Simulation summary

Task: estimate the RPBE//rev-vdW-DF2 result for the reaction HF* + O* → OH* + F* on Mo(110) (remark: not checked against measurements).
Answer: surface reaction energy ΔE, each adsorbate in its own cell -0.35 eV

Q: What does rev-vdW-DF2 give for *RuO(C6H6) → *Ru(C6H6) + *O over Ru(0001) (remark: this method puts whole depositions too far uphill)?
A: The surface reaction energy ΔE, each adsorbate in its own cell is -0.50 eV.